{"compound": "stishovite (silica)", "space_group": "P4_2/mnm", "system": "at 5 GPa", "method": "r²SCAN", "lowest q = 0 optical phonon frequency ν_opt (minus sign if imaginary) [cm^-1]": 227.2}
{"compound": "Hg2AsCl", "space_group": "P3m1", "method": "PBE+D3(BJ)", "lowest q = 0 optical phonon frequency ν_opt (minus sign if imaginary) [cm^-1]": 13.44}
{"compound": "SiGe", "space_group": "P-6m2", "system": "+1.6% uniaxial deformation along [11-20]", "method": "GFN1-xTB (tight binding)", "lowest q = 0 optical phonon frequency ν_opt (minus sign if imaginary) [cm^-1]": 47.90}
{"compound": "CdZnSe2", "space_group": "P3m1", "method": "PBE", "lowest q = 0 optical phonon frequency ν_opt (minus sign if imaginary) [cm^-1]": 24.34}
{"compound": "Al2InGa3N6", "space_group": "P31m", "method": "PET-OMat-S (machine-learned potential)", "lowest q = 0 optical phonon frequency ν_opt (minus sign if imaginary) [cm^-1]": 134.3}
{"compound": "WMoSe4", "space_group": "P-6m2", "system": "+0.8% biaxial strain in the (0001) plane", "method": "GFN1-xTB (tight binding)", "remark": "doubtful: it relaxed to a cell whose proportions differ from the given one's by over 8%", "lowest q = 0 optical phonon frequency ν_opt (minus sign if imaginary) [cm^-1]": 18.87}
{"compound": "PtCuAl2", "space_group": "P4/mmm", "method": "PBEsol", "lowest q = 0 optical phonon frequency ν_opt (minus sign if imaginary) [cm^-1]": 97.64}
{"compound": "RuIr", "space_group": "P-6m2", "system": "biaxial ε∥ = -2.4%, (0001) plane", "method": "PBE", "lowest q = 0 optical phonon frequency ν_opt (minus sign if imaginary) [cm^-1]": 155.0}
{"compound": "CoAl2", "space_group": "P-3m1", "method": "PBEsol", "lowest q = 0 optical phonon frequency ν_opt (minus sign if imaginary) [cm^-1]": 173.8}
{"compound": "Ca3Y3Sn2", "space_group": "Pmmm", "method": "PET-OMat-S (machine-learned potential)", "lowest q = 0 optical phonon frequency ν_opt (minus sign if imaginary) [cm^-1]": 65.13}
{"compound": "Zn4SSeTe2", "space_group": "P-42m", "method": "PET-OMat-S+D3(BJ) (machine-learned potential)", "lowest q = 0 optical phonon frequency ν_opt (minus sign if imaginary) [cm^-1]": 52.84}
{"compound": "anatase titanium dioxide", "system": "-2.25% uniaxial deformation along [001]", "method": "GFN1-xTB (tight binding)", "lowest q = 0 optical phonon frequency ν_opt (minus sign if imaginary) [cm^-1]": 44.23}
{"compound": "Al2BN3", "space_group": "P3m1", "method": "r²SCAN", "lowest q = 0 optical phonon frequency ν_opt (minus sign if imaginary) [cm^-1]": 127.9, "⟨ε∞⟩": 4.483, "polarization-averaged long-wavelength refractive index": 2.117, "birefringence n∥ − n⊥ relative to the optic axis": -0.034}
{"compound": "CoCuSn2", "space_group": "Pnnm", "method": "WC", "lowest q = 0 optical phonon frequency ν_opt (minus sign if imaginary) [cm^-1]": 68.37}
{"compound": "GaAlNSb", "space_group": "Pmm2", "method": "PBE", "lowest q = 0 optical phonon frequency ν_opt (minus sign if imaginary) [cm^-1]": 97.09}
{"compound": "Ta5MoC6", "space_group": "C2/m", "method": "SevenNet-0 (machine-learned potential)", "lowest q = 0 optical phonon frequency ν_opt (minus sign if imaginary) [cm^-1]": 47.05}